First-principles data

An N atom (bonded to H and 2 C, and to Si of the surface) of intact adsorbed HNMe2 on bare Si0.5Ge0.5(100), with buckled dimers (p(2×2)) (coverage 0.82 per nm²) was studied in r2SCAN+rVV10 (remark: one random arrangement of the alloy), where its bond length d(N-H) equals 1.03 Å, its shortest N-C bond distance equals 1.48 Å, its maximum N–C bond length equals 1.49 Å, its N(adsorbate)-Si(surface) bond distance equals 1.95 Å and its height relative to the topmost heavy atom of the surface before adsorption equals 1.2 Å.
An N atom (in C4H12NOSi; bonded to H, C and Si; accepting an H bond from O, donating an H bond to O) of the adsorbed product of the step O-SiH2(NHtBu)* + OH → O-SiH(NHtBu)(OH)* + H (earlier: SiH2(NHtBu)2 binds at O-H and loses NHtBu as tBuNH2) on silanol-terminated SiO2 (α-cristobalite, (101) face) with 4.9 single ≡Si–OH sites per nm² (0.61 nm⁻² coverage) was studied in r2SCAN+rVV10 (remark: the product may have lower forms), where its bond length d(N-H) equals 1.02 Å, its bond length d(N-C) equals 1.49 Å, its bond length d(N-Si) equals 1.74 Å, its H···A contact length of the accepted hydrogen bond (D = O) equals 1.70 Å, its length of the hydrogen bond donated to oxygen, measured between H and the acceptor equals 2.16 Å and its height relative to the topmost heavy atom of the surface before adsorption equals 1.3 Å.
An N atom (bonded to 2 H and N, and to Hf of the surface) of intact adsorbed N2H4 on hydroxylated monoclinic HfO2(001), with 7.6 bridging OH per nm² (coverage 0.95 per nm²) was studied in r2SCAN+rVV10, where its bond length d(N-H) equals 1.02 Å, its nitrogen–nitrogen bond length equals 1.44 Å, its N(adsorbate)-Hf(surface) bond distance equals 2.47 Å and its height relative to the topmost heavy atom of the surface before adsorption equals 0.9 Å.